Calculated properties

oxygen adsorbed on a single atomic layer of molybdenum on iridium (111) by the mean of r2SCAN and BEEF-vdW => adsorption energy E_ads of O at 1/4 monolayer -4.25 eV, adsorption energy E_ads of the O added between 1/4 and 1/2 ML -4.26 eV, swap energy of the two topmost layers of the oxygen-covered surface 0.63 eV/atom
O2 on the bare V(110) surface by the mean of r2SCAN and BEEF-vdW => O2 dissociation energy barrier ΔE‡ 0.00 eV, O2 dissociative chemisorption energy -10.29 eV, initial work function before O2 adsorbs 4.93 eV
Si⁰–Si²⁺–O migration pathway for oxygen in model B of the interface between (001) silicon and SiO2 (entry 35: Si–Si = 2.42 Å, Si–O–Si = 145°) with +2.0% applied strain by r2SCAN (CP2K, on a learned potential's structure, mesh: 2) => site energy difference (final site minus initial site) 5.85 eV
formation of H3Si–GaF–PH2 from GaF and H3Si–PH2 by insertion by MP2 (PySCF) => BE of the complex 14.37 kJ/mol
formation of H3Si–SiCl(SiH3)–NH2 from SiCl(SiH3) and H3Si–NH2 by insertion by CCSD(T) (PySCF, jul-cc-pV(D+d)Z) => BE of the complex 90.07 kJ/mol
Σ9(221) copper grain boundary with carbon in interstice 1 and oxygen substituted at the spacious site by DFT (r2SCAN) => segregation energy per defect -0.89 eV, excess free volume 1.15 Å
a (10-14) grain boundary in Ru with O in hole 1 and C for its roomy atom and S for its tight atom by r2SCAN (CP2K, on a learned potential's structure) => specific resistance 0.942 fΩ m²
Si hopping along O-Si⁴⁺-O at a Si(110)/SiO2 interface, model A (around 8: Si-O-Si 129° and 153°) at +3.2% strain by r2SCAN (CP2K, relaxed, force limit: 0.02) => energy barrier for the hop 0.49 eV
O/Tc(1 ML)/Pt(111) (ε = +4%) by RPA (VASP) => adsorption energy E_ads of O at 1/4 monolayer -3.94 eV, adsorption energy E_ads of the O added between 1/4 and 1/2 ML -3.41 eV
Cu Σ9(221) GB with interstitial S at site 3 by DFT (r2SCAN) => excess free volume 1.01 Å, specific resistance 0.778 fΩ m²
oxygen adsorbed on a single atomic layer of niobium on tantalum (110) by the mean of r2SCAN and BEEF-vdW => adsorption energy E_ads of O at 1/4 monolayer -4.76 eV, adsorption-induced work-function shift ΔΦ at θ = 1/4 ML -0.14 eV, swap energy of the two topmost layers of the oxygen-covered surface 0.12 eV/atom
formation of H3C–GeH2–SiH3 from GeH2 and H3C–SiH3 by insertion by MP2 (PySCF, basis: jun-cc-pV(Q+d)Z) => energy of the insertion transition state relative to the free reactants 63.08 kJ/mol